Computed values

Task: estimate the DFT-PBEsol result for Pd₂GeIn (C222) (at a pressure of 2.5 GPa).
Answer: V/N 16.6 Å3/atom

Task: estimate the revTPSS result for WSe₃ (tungsten triselenide) (P4/ncc).
Answer: V/N 30.1 Å3/atom

Q: What does PET-OMAD-S+D3(BJ) (machine-learned potential) give for HgZnS2 (P3m1) (-0.8% biaxial strain in the (0001) plane)?
A: The V/N is 21.2 Å3/atom.

Q: What does revPBE give for Sn₄Co₃Au (C2/m)?
A: The near-Fermi-level density of states (DOS, window half-width ≈ 0.2 eV) is 0.605 states/eV per atom.

Task: estimate the DFT (LDA) result for Al₇NiPt₂Ru₄ (P4mm).
Answer: near-Fermi-level density of states (DOS, window half-width ≈ 0.4 eV) 0.447 states/eV per atom

Task: estimate the DFT-PBE result for Al₂NiRu (P4/mmm) (uniaxial [001] strain of +1.6%, laterally clamped).
Answer: mean nearest-neighbour (NN) spacing 2.572 Å, distance from ruthenium to the closest atom in its first coordination shell 2.571 Å and longest Ru bond length in the first coordination shell 3.003 Å

Q: What does PET-OMAD-S (machine-learned potential) give for Al₈Cu₃Pt (C222) (remark: without LO-TO splitting)?
A: The ω_max(Γ) is 331 cm^-1.

Task: estimate the RPBE result for GePbCSn (P3m1) (+1.5% biaxial strain in the (0001) plane).
Answer: E_strained − E_unstrained 3.658 meV per atom and mean biaxial stress (tension positive) 1.511 GPa

Q: What does PBE+D3(BJ) give for InGa3S4 (P3m1)?
A: The electron band mass is 0.18 m_0.

Q: What does PBEsol+D3 give for ordered GaP₀.₅As₀.₅ (P3m1) (remark: without LO-TO splitting)?
A: The ω_max(Γ) is 365 cm^-1.

Task: estimate the DFT-PBE result for GeSe (germanium monoselenide) (P6₃mc) (at a pressure of 2 GPa).
Answer: electron band mass 1.24 m_0

Q: What does DFT-PBE give for half-Heusler TaFeSb (F-43m) (+3% uniaxial strain along [110], other dimensions held)?
A: The static relative permittivity is 38.8.